Computed values

| Compound | Symmetry | Case | Theory | Remark | Result |
|---|---|---|---|---|---|
| LaY₇O₁₂ | C2/c, no. 15 | interstitial Y | r2SCAN with HSE06 band edges | further charges may be stable | (-/2-) CTL above the VBM 5.10 eV; (-/2-) CTL below the CBM 0.47 eV; (2-/3-) CTL above the VBM 5.44 eV; (2-/3-) CTL below the CBM 0.13 eV |
| BaIn₂O₄ | P2₁/m, no. 11 | Mg substitutional on In, on the 2e position, fractional coordinates 0.84, 0.25, 0.89 | HSE06 | further charges may be stable | (+/0) CTL above the VBM 0.58 eV; (+/0) CTL below the CBM 3.12 eV; (0/-) CTL above the VBM 0.61 eV; (0/-) CTL below the CBM 3.10 eV |
| BaCO3 | Pmmn | F on O's site, site 4e at 0.25 0.55 0.63 | DD-RSH-CAM | further charges may be stable | (+/-) CTL above the VBM 5.28 eV; (+/-) CTL below the CBM 3.51 eV |
| IGZO (InGaZnO₄) | P2/m, no. 10 | vacancy on the Ga sublattice adjacent to a Zn-on-Ga antisite defect, compositionally ordered alloy | HSE06 | the host may rearrange around Zn_Ga–v_Ga(+2); Zn_Ga–v_Ga(+2) has rearranged away from the named sites; Zn_Ga–v_Ga(+1) can rearrange into a lower defect; the host may rearrange around Zn_Ga–v_Ga(+1) | (2+/+) CTL above the VBM 0.29 eV; (2+/+) CTL below the CBM 2.69 eV |
| cubic hafnium tungstate | - | F substitutional on O, Wyckoff site 4a, x = 0.48, y = 0.48, z = 0.48 | r2SCAN with HSE06 band edges | further charges may be stable | (+/0) CTL above the VBM 4.06 eV; (+/0) CTL below the CBM 1.38 eV |
| BiInS₃ | Pnma, no. 62 | vacancy on the Bi sublattice | HSE06 | further charges may be stable | (3+/+) CTL above the VBM 0.63 eV; (3+/+) CTL below the CBM 1.55 eV; (+/3-) CTL above the VBM 1.41 eV; (+/3-) CTL below the CBM 0.77 eV |
| MgZn2S3 | Imm2 | Mg vacancy | HSE06 | further charges may be stable | (2+/0) CTL above the VBM 0.85 eV; (2+/0) CTL below the CBM 2.84 eV; (0/2-) CTL above the VBM 1.29 eV; (0/2-) CTL below the CBM 2.40 eV |
| BaAu₂P₄ | Fddd, no. 70 | H interstitial | HSE06 | - | (+/0) CTL above the VBM 0.67 eV; (+/0) CTL below the CBM 0.01 eV |